First-principles data

r2SCAN with HSE06 band edges run on BeMgSi2P4 [I-4], missing phosphorus atom (VP) (remark: further charges may be stable) finished: charge-state transition level (0/+1) referenced to the VBM = 0.93 eV, charge-state transition level (0/+1) under the CBM = 1.05 eV, charge-state transition level (−1/0) referenced to the VBM = 1.46 eV, charge-state transition level (−1/0) under the CBM = 0.52 eV
DD-RSH-CAM run on SrSn(PO4)2 [C2/c], Sn on Sr's site (remark: further charges may be stable) finished: charge-state transition level (0/+2) referenced to the VBM = 3.00 eV, charge-state transition level (0/+2) under the CBM = 5.39 eV